DFT results

[r2SCAN meta-GGA] Sr4Nb5O15 (C2/m), (20-1) surface: r²SCAN adsorption energy E_ads of molecularly adsorbed CH4 = -0.28 eV
[r2SCAN meta-GGA] LiLaTl (P-6m2), (10-11) slab: r²SCAN adsorption energy E_ads of molecularly adsorbed CH4 = -0.12 eV
[r2SCAN meta-GGA] La3PtCl3 (I4132), (100) slab: r²SCAN adsorption energy E_ads of molecularly adsorbed CH4 = -0.21 eV
[r2SCAN meta-GGA] Cd5TeS4 (I-4m2), (100) surface: r²SCAN adsorption energy E_ads of molecularly adsorbed CH4 = -0.14 eV
[r2SCAN meta-GGA] PrNi5B2 (P4/mmm), (110) slab: r²SCAN adsorption energy E_ads of molecularly adsorbed CH4 = -0.30 eV
[r2SCAN meta-GGA] Sc16O15 (R-3m), (10-14) surface: r²SCAN adsorption energy E_ads of molecularly adsorbed CH4 = -0.16 eV
[r2SCAN meta-GGA] NpTi2O6 (C2/m), (20-1) surface: r²SCAN adsorption energy E_ads of molecularly adsorbed CH4 = -0.10 eV
[r2SCAN meta-GGA] Ta3Ni4 (I4/mmm), (110) slab: r²SCAN adsorption energy E_ads of molecularly adsorbed CH4 = -0.23 eV
[r2SCAN meta-GGA] Nb3Ga2 (P4/mbm), (211) slab: r²SCAN adsorption energy E_ads of molecularly adsorbed CH4 = -0.29 eV
[r2SCAN meta-GGA] β-Y5Mg24, (110) slab: r²SCAN adsorption energy E_ads of molecularly adsorbed CH4 = -0.23 eV
[r2SCAN meta-GGA] Sr2Mn2O5 (Pbam), (130) slab: r²SCAN adsorption energy E_ads of molecularly adsorbed CH4 = -0.20 eV
[r2SCAN meta-GGA] Sc3Cu4Ge4 (Immm), (121) slab: r²SCAN adsorption energy E_ads of molecularly adsorbed CH4 = -0.24 eV
[r2SCAN meta-GGA] Mg2AlCr3S8 (R-3m), (11-20) slab: r²SCAN adsorption energy E_ads of molecularly adsorbed CH4 = -0.20 eV
[r2SCAN meta-GGA] Tb3Ni2B2N3 (I4/mmm), (001) slab: r²SCAN adsorption energy E_ads of molecularly adsorbed CH4 = -0.12 eV
[r2SCAN meta-GGA] PrHgTl (P-62m), (11-21) slab: r²SCAN adsorption energy E_ads of molecularly adsorbed CH4 = -0.24 eV
[r2SCAN meta-GGA] Ti5Rh (P4/mmm), (001) slab: r²SCAN adsorption energy E_ads of molecularly adsorbed CH4 = -0.12 eV
[r2SCAN meta-GGA] LiPrP (P4/nmm), (001) slab: r²SCAN adsorption energy E_ads of molecularly adsorbed CH4 = -0.09 eV
[r2SCAN meta-GGA] CuCd2GaSe4 (I-42m), (102) slab: r²SCAN adsorption energy E_ads of molecularly adsorbed CH4 = -0.12 eV
[r2SCAN meta-GGA] Nb3Te (Pm-3n), (100) surface: r²SCAN adsorption energy E_ads of molecularly adsorbed CH4 = -0.18 eV
[r2SCAN meta-GGA] YMgAu (P-62m), (11-20) slab: r²SCAN adsorption energy E_ads of molecularly adsorbed CH4 = -0.13 eV
[r2SCAN meta-GGA] Dy2Pt3Si5 (Ibam), (101) slab: r²SCAN adsorption energy E_ads of molecularly adsorbed CH4 = -0.24 eV
[r2SCAN meta-GGA] Mg9Ge5 (P63/m), (11-23) slab: r²SCAN adsorption energy E_ads of molecularly adsorbed CH4 = -0.09 eV
[r2SCAN meta-GGA] La3RuGe3 (C2/m), (20-1) slab: r²SCAN adsorption energy E_ads of molecularly adsorbed CH4 = -0.16 eV
[r2SCAN meta-GGA] La3SiBr3 (I4132), (110) slab: r²SCAN adsorption energy E_ads of molecularly adsorbed CH4 = -0.26 eV